## PdCu6Au12 (space group R-3)
r²SCAN results
states at the Fermi level per eV per atom of its element (Pd 4d): 0.39
states at the Fermi level per eV per atom of its element (Cu 3d): 0.096
states at the Fermi level per eV per atom of its element (Au 5d): 0.087

## V8Cr2Ir (space group C2/m)
r²SCAN results
states at the Fermi level per eV per atom of its element (V 3d): 0.85
states at the Fermi level per eV per atom of its element (Cr 3d): 0.53
states at the Fermi level per eV per atom of its element (Ir 5d): 0.15